Simulation summary

* ZnTe (F4̄3m), Ga(Zn) defect: DD-RSH-CAM Ga–Te nearest-neighbour bond length for charge +1 2.62 angstrom, off-center distance of the Ga dopant, charge state +1 0.01 angstrom, Ga–Te nearest-neighbour bond length for charge -1 2.81 angstrom, off-center distance of the Ga dopant, charge state -1 2.02 angstrom
* alpha-As2Te3 (C2/m), Ga on As's site, on the 4i site with 6 Te neighbours at a mean 2.88 Å: HSE06 Ga–Te nearest-neighbour bond length for charge 0 2.60 angstrom, off-center distance of the Ga dopant, charge state 0 0.83 angstrom